Simulation summary

When monoclinic CaThI₂Br₄ (C2, #5) is calculated with TASK (remark: doubtful), the mh* (harmonic average over directions) is 3.067 m_e.
When Ag2AlBTe4 (I-4) is calculated with GGA-PBEsol (remark: doubtful), the static dielectric constant is 11.9.